Simulation summary

When an In atom (bonded to 4 O at 1.96 to 2.17 Å; 6.0 Å from the defect's centre; 0.3 Å into the amorphous SiO2 from the interface) at an O vacancy with added N (charge +3; spin moment 2 μB; 0.2 Å into the amorphous InGaZnO4 from the interface) in a stack of amorphous InGaZnO4 capped with amorphous SiO2 is calculated with DFT-HSE06 (remark: one small model of the interface; includes a wider rearrangement of the stack; atoms move off their sites), the IAO partial charge on In in the ground state is 1.35 e.